crystal; system; functional; remark; change in germanium 2p binding energy from its perfect-crystal value [eV]
Ge; As_Ge defect, at the measured lattice, charge +1, atom: Ge with 3 Ge at 2.45 to 2.46 Å and 1 As at 2.49 Å, 2.5 Å from the defect; PBEsol ΔSCF on r2SCAN geometries; "such values missed their lab check; one k-point can split like atoms by about 0.3 eV; less sure, as charge may have moved towards the hole"; 0.49